A neutral Hf vacancy (site 1 of 2) in Hf2ZrN2 in R3m (35-atom cell, from the pure elements) was studied in OFR2 (remark: doubtful: it includes the strain energy of another functional's geometry), where its ΔE_f equals 3.22 eV.